Simulation summary

Within DFT-HSE06, rhombohedral SrB$_{2}$SiO$_{6}$ (space group R$\bar{3}$) is found to have a mass density of 3.804 g/cm^3, a mean nearest-neighbour distance of 1.529 angstrom, a lattice constant a of 4.678 angstrom, a unit cell dimension c of 16.12 angstrom and an average distance from the Sr site to its 6 nearest neighbors of 2.543 angstrom.